r2SCAN ΔSCF on r2SCAN+rVV10 geometries predicts that a surface Al atom (bonded to 5 O, and to O of the adsorbate; 0.2 Å below the adsorbate-free surface's top heavy atom) beside intact adsorbed EtOH on Al2O3(1-102) (α phase, clean surface) (coverage 0.82 per nm²) (remark: its calibration, in a metal, may not carry over) has a core-level Al 2p3/2 binding energy (from the vacuum level of the adsorbate-free surface, calibrated to one measured line) of 79.30 eV.